compound  symmetry  system  functional  result  measured
Al7P2As5  R3m, #160  -  r2SCAN meta-GGA  unit cell dimension a 3.973 angstrom; c-axis length 68.20 angstrom  -
ordered In0.5Ga0.5Se  P63mc, #186  P_Se (next to 3 Ga), doped with 25% phosphorus and biaxially strained by -1.5% in the (0001) plane  PBE+D3(BJ)  unit cell dimension a 3.831 angstrom; c-axis length 15.86 angstrom; doped-site bond distance d_avg, averaged over the 3 nearest neighbours 2.303 angstrom; relative change in volume per atom -3.903 %  -
WC-type NbN  P-6m2, #187  -  DFT (PBE)  unit cell dimension a 2.961 angstrom; c-axis length 2.882 angstrom  a = 2.95 Å (WC type, Nb-rich limit of homogeneity range)
ordered InTe0.5Se0.5  R3m, #160  Zn_In (next to 1 In and 3 Te), -4.5% biaxial strain in the (0001) plane (indexed on the ordered cell), 12.5% Zn doping  PBE+D3(BJ)  unit cell dimension a 3.995 angstrom; c-axis length 25.66 angstrom; doped-site bond distance d_avg, averaged over the 4 nearest neighbours 2.633 angstrom; relative change in volume per atom -2.184 %  -
LiAl  R-3m, #166  Mg_Li, doped with 6.25% magnesium and biaxially strained by +2% in the (111) plane  DFT (PBEsol)  unit cell dimension a 4.558 angstrom; c-axis length 10.95 angstrom; doped-site bond distance d_avg, averaged over the 8 nearest neighbours 2.824 angstrom; relative change in volume per atom 0.494 %  -
RuIrCu6Al8  Cmmm, #65  Ni_Cu (next to 8 Al and 6 Cu), 16.7% Ni substitution  DFT (PBE)  unit cell dimension a 6.009 angstrom; length of lattice vector b 23.50 angstrom; c-axis length 3.005 angstrom; doped-site bond distance d_avg, averaged over the 14 nearest neighbours 2.726 angstrom; relative change in volume per atom -1.508 %  -
Rh6B2Sn5  P-62m, #189  O_B (site 1 of 2), 1/4 substitution  DFT (PBEsol)  unit cell dimension a 6.580 angstrom; c-axis length 5.557 angstrom; doped-site bond distance d_avg, averaged over the 6 nearest neighbours 2.211 angstrom; relative change in volume per atom 0.188 %  -
ordered Sc0.5Al0.5N  P3m1, #156  C_N (next to 3 Al and 1 Sc), 1/18 substitution  DFT (PBE)  unit cell dimension a 3.361 angstrom; c-axis length 5.178 angstrom; doped-site bond distance d_avg, averaged over the 4 nearest neighbours 2.099 angstrom; relative change in volume per atom 0.645 %  -
Ta  Im-3m, #229  -  DFT (PBE)  unit cell dimension a 3.318 angstrom; mass density 16.45 g/cm³; ⟨d_NN⟩ 2.873 angstrom; average nearest-neighbor distance around Ta (CN = 8) 2.873 angstrom  a = 3.3 Å (cubic), density = 16.6 g/cm³ (cubic)
ordered Ge0.25Si0.75O2  C2, #5  -  r2SCAN meta-GGA  unit cell dimension a 7.057 angstrom; length of lattice vector b 7.050 angstrom; c-axis length 6.928 angstrom  -
CdHg2Te3  -  (010) film, about 14 Å thick ({110} on the underlying cubic axes)  DFT (PBEsol)  unit cell dimension a 4.617 angstrom; length of lattice vector b 6.489 angstrom; ⟨d_NN⟩ 2.778 angstrom; separation of the outermost nuclei along the surface normal 11.90 angstrom  -
Co3NiSi4  R3, #146  -  DFT (PBEsol)  unit cell dimension a 6.214 angstrom; c-axis length 7.649 angstrom  -
SnSiS2Se2  C2  under +3% of biaxial strain in the (001) plane ({110} on the underlying tetragonal axes)  DFT (PBEsol)  unit cell dimension a 8.036 angstrom; length of lattice vector b 9.732 angstrom; c-axis length 5.697 angstrom  -
CoCuBC  Amm2  Al substituting for Co, 1 in 8  DFT (PBEsol)  unit cell dimension a 2.707 angstrom; length of lattice vector b 3.288 angstrom; c-axis length 7.359 angstrom; doped-site bond distance d_avg, averaged over the 7 nearest neighbours 2.242 angstrom; relative change in volume per atom 1.623 %  -
WMo2  C2/m  -  DFT (PBEsol)  unit cell dimension a 9.414 angstrom; length of lattice vector b 4.438 angstrom; c-axis length 5.433 angstrom; mass density 13.46 g/cm³; ⟨d_NN⟩ 2.715 angstrom; lattice parameter β (conventional cell) 125.2 °  -
Nb4CN2  I-4m2, #119  -  DFT (PBEsol)  unit cell dimension a 4.379 angstrom; c-axis length 8.694 angstrom; mass density 8.201 g/cm³; ⟨d_NN⟩ 2.152 angstrom; minimum interatomic distance 2.130 angstrom  -
ordered Hf0.25Zr0.75O2  Pmm2, #25  Nb_Zr (site 2 of 2), 1/6 substitution  DFT (PBEsol)  unit cell dimension a 3.573 angstrom; length of lattice vector b 7.144 angstrom; c-axis length 5.148 angstrom; doped-site bond distance d_avg, averaged over the 4 nearest neighbours 2.008 angstrom; relative change in volume per atom -0.646 %  -
ordered Ga0.875Al0.125As  Cm, #8  Ge_As (site 6 of 6), 6.25% Ge substitution  DFT (PBE)  unit cell dimension a 14.09 angstrom; length of lattice vector b 8.152 angstrom; c-axis length 7.082 angstrom; doped-site bond distance d_avg, averaged over the 4 nearest neighbours 2.473 angstrom; relative change in volume per atom 0.235 %  -
polar orthorhombic HfO2  Pca21, #29  -  r2SCAN meta-GGA  unit cell dimension a 5.222 angstrom; length of lattice vector b 5.008 angstrom; c-axis length 5.036 angstrom; mass density 10.61 g/cm³; ⟨d_NN⟩ 2.052 angstrom; minimum interatomic distance 2.025 angstrom  HfO2 (phase not stated): density = 10.2 g/cm³
VTaO4  I-4m2  -  DFT (PBEsol)  unit cell dimension a 3.874 angstrom; c-axis length 9.620 angstrom; mass density 6.807 g/cm³; ⟨d_NN⟩ 1.974 angstrom; average nearest-neighbor distance around Ta (CN = 6) 1.977 angstrom  -
ordered In0.5Ga0.25Al0.25N  I-4, #82  Cd_Ga, 1/4 substitution  DFT (PBE)  unit cell dimension a 4.791 angstrom; c-axis length 9.549 angstrom; doped-site bond distance d_avg, averaged over the 4 nearest neighbours 2.218 angstrom; relative change in volume per atom 2.284 %  -
InGa4N5  I-4  Se substituting for N (next to 4 Ga), 1 in 15  r2SCAN meta-GGA  unit cell dimension a 7.408 angstrom; c-axis length 4.704 angstrom; doped-site bond distance d_avg, averaged over the 4 nearest neighbours 2.381 angstrom; relative change in volume per atom 5.994 %  -
TaMoSe4  -  2D sheet  DFT (PBE)  unit cell dimension a 3.405 angstrom; length of lattice vector b 5.907 angstrom; separation of the outermost nuclei along the surface normal 3.350 angstrom  -
β-V2N  -  -  DFT (PBEsol)  unit cell dimension a 4.849 angstrom; c-axis length 4.492 angstrom  a = 4.917, c = 4.568 Å (β)
Si4Ge3Sn  Pm  Bi substituting for Ge (next to 2 Ge and 2 Si), 8.33% Bi  DFT (PBE)  unit cell dimension a 6.673 angstrom; length of lattice vector b 4.068 angstrom; c-axis length 7.055 angstrom; doped-site bond distance d_avg, averaged over the 4 nearest neighbours 2.717 angstrom; relative change in volume per atom 2.267 %  -
zinc-blende Si0.5Ge0.5  -  Sb_Si, 1/16 substitution  DFT (PBEsol)  unit cell dimension a 5.584 angstrom; doped-site bond distance d_avg, averaged over the 4 nearest neighbours 2.630 angstrom; relative change in volume per atom 1.470 %  -
K2AgAs  Cmcm, #63  -  DFT (PBEsol)  unit cell dimension a 9.952 angstrom; length of lattice vector b 7.821 angstrom; c-axis length 5.964 angstrom; mass density 3.734 g/cm³; ⟨d_NN⟩ 2.954 angstrom; average nearest-neighbor distance around Ag (CN = 2) 2.520 angstrom  -
SnSiGe2  I-42d  under -3% of biaxial strain in the (001) plane  DFT (PBEsol)  unit cell dimension a 5.656 angstrom; c-axis length 11.87 angstrom  -
MoSeTe  P-6m2, #187  As_Se, 1/8 substitution  PBE+D3(BJ)  unit cell dimension a 3.396 angstrom; c-axis length 12.94 angstrom; doped-site bond distance d_avg, averaged over the 3 nearest neighbours 2.550 angstrom; relative change in volume per atom -1.355 %  -
TlGaGe2Te2  R3m, #160  -  PBE+D3(BJ)  unit cell dimension a 4.164 angstrom; c-axis length 35.39 angstrom; mass density 6.324 g/cm³; ⟨d_NN⟩ 2.614 angstrom; avg. interlayer spacing 11.80 angstrom  -
ordered Ge0.25Si0.75  Amm2, #38  Al_Ge, doped at 1 in 8, biaxially strained by +0.75% in the (11-20) plane  DFT (PBEsol)  unit cell dimension a 12.88 angstrom; length of lattice vector b 3.855 angstrom; c-axis length 6.756 angstrom; doped-site bond distance d_avg, averaged over the 4 nearest neighbours 2.428 angstrom; relative change in volume per atom -0.132 %  -
ZrCuSi2  P4/nmm  In substituting for Si (4-fold site), 1 in 16  DFT (PBEsol)  unit cell dimension a 3.709 angstrom; c-axis length 8.966 angstrom; doped-site bond distance d_avg, averaged over the 4 nearest neighbours 2.591 angstrom; relative change in volume per atom 1.857 %  -